## reaction Rh(C2H4)2(acac)* → Rh(C2H4)2* + acac* on Rh(211) precovered with 7.9 O per nm², 1.78 nm² cell, acac: acetylacetonate
harmonic transition-state theory on optB88-vdW//rev-vdW-DF2 results
remark: the same calculation in rev-vdW-DF2 missed its lab check on clean surfaces' barriers; the barrier may be too high, as the path starts above the reactants' lowest state; the saddle has no imaginary mode on a rigid slab; the layer rearranges into a higher form than its reference, and a lower one may exist; any barrier to entering the layer is left out; DFT didn't follow the whole path; may be too fast, as any rise to the separated fragments isn't counted
log10(sr) at 300 °C, with sr the reactive sticking coefficient without blocking by the layer: -2.9